Calculations on the reaction O-Sn(NMe2)3* + H2O → O-Sn(NMe2)2(OH)* + HNMe2 (co-reactant's ligand exchange; following O-H* + Sn(NMe2)4 → O-Sn(NMe2)3* + HNMe2; the grafted Sn is bonded to two O of the surface) on hydroxylated m-HfO2(-111), OH_t = 2.3 nm⁻² and OH_br = 2.3 nm⁻² (t = terminal, br = bridging) (1.31 nm² supercell) with rev-vdW-DF2//r2SCAN+rVV10 (remark: r2SCAN+rVV10 missed its lab check on barriers; a higher saddle may lie on the way; the barrier may be largely the molecule's release from another site) yield an activation barrier (from the adsorbed state) of 1.10 eV, a transition-state energy (relative to the separated reactants) of -0.10 eV and a reverse barrier (from the adsorbed products) of 0.67 eV.